Calculated properties

Formula	Symmetry	System	Method	Remark	Result
baddeleyite-type hafnium dioxide	-	Mg_{Hf}, total spin moment of 2 μB in the +2 charge state and 1 μB in the +1 charge state	HSE06	the same atoms are lower as another defect; from an extrapolated curve; such values missed their lab check	Franck–Condon energy EFC in final charge state +2, from the ground-state geometry of initial charge state +1 0.95 eV; SHR in charge state +2, from the geometry of charge state +1 31
near-interface Ge dangling bond with three Ge back-bonds at GeO2/Ge(111)	-	at a depth of 1.0 Å in the Ge from interface 1	HSE06	one site in one model	total spin moment in charge state +1 0.00 μB; Ge–Ge bond length, the shortest bond of the Ge atom, in charge state +1 2.4 Å; net atomic charge on the Ge atom from IAO population analysis, charge state +1 0.28 e
dipalladium silicide	P-62m	isolated [2-1-10] nanowire with a diameter of 0.58 nm, made, modeled as a periodic Pd8Si4 cell of 12 atoms	r2SCAN	this method missed its lab check on elements' work functions; partly reconstructed from the ideal cut; counted from a Fermi level inside its gap	work function 4.45 eV
gas-phase reaction Ru(Me-amd)2(CO)2 → Ru(Me-amd)2(CO) + CO	-	Me-amd: N,N'-dimethylacetamidinato	ωB97M-V//PBE0-D3(BJ)	this method missed its lab check	bond-breaking enthalpy at 298 K 162.8 kJ mol⁻¹; Gibbs energy change on reaction at 298 K and 1 bar 114 kJ mol⁻¹; Gibbs energy change on reaction at 500 K and 1 bar 79 kJ mol⁻¹; Gibbs energy change on reaction at 700 K and 1 bar 45 kJ mol⁻¹
amorphous InGaZnO4 quenched at 3 K/ps	-	O atom (bonded to 1 Ga and 2 Zn; to 1 In, 1 Ga and 2 Zn without the defect; 3.43 Å from the defect) at an O vacancy (charge +2; the missing O was bonded to 1 In, 1 Ga and 1 Zn; nearest metals Zn at 2.3 Å, Zn at 2.8 Å, Ga at 3.0 Å, Ga at 3.0 Å and In at 3.2 Å)	r2SCAN	such values missed their lab check; a learned potential made the glass	C_Q(¹⁷O) 4.74 MHz; quadrupole asymmetry parameter η 0.18
Al2O3 on the cation-terminated In0.5Ga0.5As(001) surface	-	O atom (bonded to 4 Al at 1.88 to 1.97 Å; 2.6 Å into the amorphous Al2O3 from the interface) in a stack	HSE06 ΔSCF	atoms' shifts narrowly missed their lab check; one small model of the interface; the alloy is an ordered stand-in	O 1s CLS vs. mean BE inside a-Al2O3 -0.31 eV
bare Rh(111) surface	-	C atom (bonded to 3 F and C; C-F 1.34 to 1.35 Å, C-C 1.51 Å) of intact adsorbed hexafluoroacetylacetone (enol), surface coverage 1.01 nm⁻²	r2SCAN ΔSCF on r2SCAN+rVV10 geometries	its lab check passed, but had no case like this	EB(C 1s) (EF = 0, calibrated to one experimental line) 291.60 eV
OH/H-terminated Si(100)-(2×1) (one of each per dimer, all OH on the same side of the dimer row)	-	Al atom (bonded to O and 2 C, and to O of the surface) of intact adsorbed AlMe2(OiPr), surface coverage 0.85 nm⁻²	r2SCAN+rVV10	-	d_Al-O 1.76 Å; d_Al-C 1.96 Å; Al–O bond length to the surface 1.94 Å; z − z(top heavy atom of the adsorbate-free surface) 1.4 Å
Ru2Al3	I4/mmm	off-center N on Al's site, the 2a Al site	RPBE + defect scattering theory	not checked against measurements; it's magnetic in only some functionals	direction-averaged residual resistivity per atomic percent in the dilute limit 66.9 μΩ cm per at.%
water attack facilitated by HF(aq) on the SiN_x model cluster Si(OH)3-N(SiH3)2 with rupture of the Si–N bond	-	extra explicit waters: 3, etchant: 1 M, mechanism: associative	ωB97M-V/C-PCM//B3LYP-D4	this method missed its lab check; the change with temperature is unreliable; ωB97M-V's Si-N barriers are far below those from measured etch rates	per-bond log10 TST rate (rate in s⁻¹) for 1 M etchant at T = 80 °C -0.8
reaction OH* → H* + O* on Si-terminated tetragonal MoSi2(112) precovered with 14.5 O per nm²	-	simulation cell of 1.24 nm² in the surface plane	harmonic transition-state theory on r2SCAN+rVV10//rev-vdW-DF2	the same calculation in rev-vdW-DF2 missed its lab check on clean surfaces' barriers; the surface itself rearranges; the layer rearranges into a lower form than its reference; the layer has a lower arrangement that the search missed; counts from the reactant's rearranged layer; the top may be too high, as its layer is in a higher form than the reactant's; may include a further rebuilding of the surface	log10(k1/s⁻¹), forward step, T = 200 °C 2.2; log10(k1/s⁻¹), forward step, T = 300 °C 4.0; log10(k1/s⁻¹), forward step, T = 400 °C 5.2
free-standing monolayer 2H-WS2 with a vacancy on the W site and an adjacent adsorbed H atom	-	-	HSE06	such sites, shapes and spins missed their lab check	perpendicular height of the H atom above the sheet's outermost atomic plane for q = 0 1.11 Å; QB(H) at q = 0 0.01 e; separation between the H atom and its closest neighbour, S, for q = -1 1.35 Å; perpendicular height of the H atom above the sheet's outermost atomic plane for q = -1 1.08 Å; QB(H) at q = -1 -0.01 e; total magnetic moment (spin only) in charge state -2 1 μB
reaction AlCpCl* → AlCl* + (Cp)* on Al/Sc-terminated Al3Sc(111)	-	-	optB88-vdW//rev-vdW-DF2	the same calculation in rev-vdW-DF2 missed its lab check	activation energy (Ea) relative to the adsorbed reactant state 0.35 eV
HfSiO4/Si(001) interface	-	Si dangling bond (backed by three Si) (charge -1; 0.2 Å into the Si from the interface; nearest its centre are Si at 0.0 Å, Si at 2.4 Å and Si at 2.4 Å) in a stack	PBEsol on HSE06 geometries	atoms' shifts narrowly missed their lab check; one small model of the interface	defect-induced initial-state Si 2p CLS of a single atom at 4.0 Å from the centre of the defect -0.31 eV; initial-state ΔBE(Si 2p) due to the defect (avg. of 2 atoms, 4.1 Å from defect center) -0.30 eV; defect-induced initial-state O 1s CLS of a single atom at 4.1 Å from the centre of the defect -0.29 eV; defect-induced initial-state Si 2p CLS of a single atom at 4.2 Å from the centre of the defect -0.29 eV; initial-state ΔBE(O 1s) due to the defect (avg. of 2 atoms, 4.2 Å from defect center) -0.14 eV
pristine Ru(0001)	-	(2,4-dimethylpentadienyl)(ethylcyclopentadienyl)ruthenium adsorbed on a full inhibitor layer of pyridine (bound by pyridine → pyridine*; 2.5 per nm²), lateral cell area: 1.57 nm²	optB88-vdW//r2SCAN+rVV10	not checked against measurements	energy change on adsorption of the intact molecule (negative if bound) -0.99 eV
the first transition state in the aqueous cleavage of the Si-Si bond of Si(OH)-Si at a corner of a ten-atom cage cut from silicon and capped with H, as on a (111) face (a cluster model of silicon) by water	-	3 further explicit waters, in pure water, associative path; at this point: Si-O forms and H transfer	B3LYP-D4/C-PCM	the vibrations don't confirm a saddle	Si-Si bond distance (bond to the leaving group) 2.815 Å; forming Si–O bond distance 1.804 Å; angle between the incoming and leaving groups at the reaction center 177 degrees
fragmentation of surface-bound CCC into surface-bound C2 and a carbon adatom on the silicon-terminated (011) face of MnP-type RhSi (axes chosen so that b < a < c)	-	-	rev-vdW-DF2	not checked against measurements	ΔE_rxn (species adsorbed separately) 0.94 eV
quartz (silicon dioxide)	P3_221	C_{Si}, charge 0, C2 symmetry, local vibrational mode: the 5th highest of 6, in a phonon gap	r2SCAN	-	fraction of the mode's kinetic energy on an O atom 1.40 Å from the defect's C (smaller fraction of 2 such atoms) 0.09; fraction of the mode's kinetic energy on a nearby Si atom (3rd largest contribution among 4 such atoms) 0.04; fraction of the mode's kinetic energy on a nearby Si atom (4th largest contribution among 4 such atoms) 0.04
β-Si3N4(0001), surface coverage 6.0 NH2 nm⁻² and 6.0 NH nm⁻²	-	reaction Ru(chd)(CO)3 → Ru(chd)(CO)2* + CO (neutral ligand's displacement; chd = 1,3-cyclohexadiene), 1.50 nm² slab cell	ωB97M-V//r2SCAN+rVV10	not checked against measurements	energy of adsorption before reaction, with negative values for bound states -0.63 eV; reaction energy with both reactants and products at infinite separation 0.23 eV; overall reaction energy at the best site found, separated reactants to separated products 0.13 eV; energy change from separated reactants to products still adsorbed on the surface 0.15 eV; desorption energy of the volatile product 0.08 eV
amorphous indium zinc oxide (1:1 In:Zn) with one O replaced by N	-	on O site, pre-defect bond distances to Zn/In/In = 1.95/2.05/2.11 Å	HSE06	a learned potential made the glass; not checked against measurements, and a related check on crystals missed; one site in one model	reaction energy ΔE for V_O (charge 0) + ½N2 → filled site (charge -1) with EF at the conduction band minimum (negative if favourable) 1.00 eV; reaction energy ΔE for V_O (charge +2) + ½N2 → filled site (charge -1) with EF at the conduction band minimum (negative if favourable) 1.06 eV
reaction of SiF3–OSi(OH)F2 (model compound for SiO2) with HF and the H3O⁺ ion that cleaves the Si–O linkage in water	-	explicit solvation by 3 extra waters, 1 molar etchant in preassociated form, associative channel	r2SCAN-D4/SMD//B3LYP-D4	this method missed its lab check; the change with temperature is unreliable	log₁₀(k_TST/s⁻¹) per bond (80 °C, [preassociated etchant] = 1 M) 5.6
Ge–O bond cleavage in GeCl3-OGeH3 (a cluster model of GeO2) by HCl in aqueous solution	-	1 M pre-complexed etchant, +3 explicit H2O, associative route, alternative to the lowest route found	LC-ωPBE-D3(BJ)/SMD//B3LYP-D4	this method missed its lab check	Gibbs free energy barrier at 25 °C (largest rise from the reactants or any preceding minimum) 60.9 kJ mol⁻¹
adatom of S on the S face on free-standing monolayer WSSe (Janus 2H)	-	-	rev-vdW-DF2	such values missed their lab check	charge-state transition level (0/1−) referenced to the VBM 2.05 eV; charge-state transition level (0/1−) under the CBM -0.30 eV; vacuum-referenced (0/-1) charge transition level -3.59 eV
an O vacancy with added 2 F near the interface of amorphous HfO2 on amorphous InGa3Zn2O8	-	1.4 Å into the amorphous InGa3Zn2O8 from interface 1	r2SCAN	one site in one model; includes a wider rearrangement of the stack; a lower structure may be missing; not checked against measurements	passivation energy gain relative to 2 free F atoms (positive = bound), for the Fermi level at EV in a-InGa3Zn2O8 4.55 eV; energy required to remove 2 F as free atoms, with EF at the mid-gap of amorphous InGa3Zn2O8 6.26 eV; binding energy against dissociation into 2 free F atoms (positive = bound), at EF = EC of amorphous InGa3Zn2O8 7.97 eV
Mo3Te4	R-3	cell and coordinates from the r²SCAN meta-GGA	PBEsol + Boltzmann transport with a constant relaxation time	the same calculation in r2SCAN missed its lab check on Hall coefficients for a constant mean free path; the mean Hall coefficient's sign depends on the scattering that is assumed	low-field ordinary Hall constant at 295 K for a field applied along the a direction (positive if hole-like) -28.3 ×10⁻¹⁰ m³/C; low-field ordinary Hall coeff. (295 K, B ∥ c, n-type negative) 26.4 ×10⁻¹⁰ m³/C; ordinary RH at 295 K (low-field limit, directional average, negative if electron-like) -10.1 ×10⁻¹⁰ m³/C
non-crystalline Ga-Zn oxide of metal composition Ga:Zn = 1:2	-	O atom (bonded to 4 Zn; 3.82 Å from the defect) at interstitial H (charge -1; as H on metal; nearest metals Zn at 1.7 Å, Zn at 1.7 Å, Zn at 2.8 Å, Ga at 2.8 Å and Zn at 3.1 Å)	r2SCAN	not checked against measurements; a learned potential made the glass; usually not the lowest form at this charge; without the cell's charged background, about 0.2 eV higher per unit of positive charge; with the core hole its sign may differ	initial-state O 1s core-level binding energy shift relative to the O average in the defect-free film -0.09 eV; initial-state O 1s core-level binding energy shift relative to the same atom in the defect-free structure 0.08 eV
gaseous Si(NMe2)3(NEtMe)	-	name: tris(dimethylamino)(ethylmethylamino)silane	ωB97X-D3(BJ)	-	centre-to-ligand Si–N distance 1.721 Å; minimum N-Si-N angle 104 degrees; max. bond angle N-Si-N 112 degrees
4H-carborundum	-	nearest-neighbor O_{C}–O_{C} pair, lowest formation energy configuration for each q	DD-r2SCAN	not checked against measurements	charge-state transition level (0/1−) referenced to the VBM 3.18 eV; pressure dependence of the (0/-1) level above EV, d(ET − EV)/dP -1 meV/GPa; ∂(E_CBM − ε(0/-1))/∂P 4 meV/GPa
an isolated pair of neutral Zn and I atoms	-	lowest electronic state found, classical scattering by the repulsive part of the potential, by centre-of-mass energy	scalar-relativistic Hartree-Fock	not checked against measurements	transport cross section at 100 eV 4.56 Å²; transport cross section at 300 eV 2.90 Å²; transport cross section at 1000 eV 1.63 Å²; transport cross section at 3000 eV 0.850 Å²
reaction Si2* → 2 Si* on Si-terminated TaSi2(10-12)	-	-	rev-vdW-DF2	the saddle has no imaginary mode on a rigid slab; the surface itself rearranges	r‡(Si–Si), breaking bond 3.78 Å; transition-state net Bader charge of the adsorbate -0.26 e; E_ZPE(TS) − E_ZPE(IS) -0.02 eV
regular Si-O bond near the interface of HfO2/SiO2 on Si0.75Ge0.25(001) strained to Si	-	0.5 Å into the amorphous SiO2 from interface 1, the upper (001) face of Si0.75Ge0.25 against SiO2, total charge 0, reaction: Si-O + NH3 → Si-NH2 + H-O	HSE06 + transition-state theory with a kT/h prefactor	one path at one site in one model; may include a change elsewhere in the stack; the products have a lower arrangement; not checked against measurements	log10 k_−1 (k_−1 in s⁻¹, reverse step, ZPE-corrected) at 125 °C 6.7; log10 k_−1 (k_−1 in s⁻¹, reverse step, ZPE-corrected) at 400 °C 9.5
Sn–O bond cleavage in Sn(OH)3-OSn(OH)3 (a cluster model of SnO2) by H3PO4 in aqueous solution	-	pathway with the entering group first bound to the metal, at 1 M etchant with 3 more explicit waters	PBE0-D3(BJ)/SMD//B3LYP-D4	this method missed its lab check; includes the metal's uptake of water; the metal may hold too few waters; forms with a further bridge, which can be much lower, were left out	Gibbs free energy of association of the separated reactants into the reactant complex at 25 °C -40.0 kJ mol⁻¹; ΔG at 25 °C from the separated reactants to the first transition state (Sn–O bond formation with hydrogen transfer) -26.5 kJ mol⁻¹; Gibbs energy change at 25 °C from the separated reactants to the first intermediate (bond uncleaved, metal bearing a new group other than water) -40.3 kJ mol⁻¹; ΔG of the second intermediate vs. separated reactants (bond intact, new ligand other than H2O on the metal, 25 °C) -87.8 kJ mol⁻¹; free energy of the product complex with respect to the isolated reactants at 25 °C -51.9 kJ mol⁻¹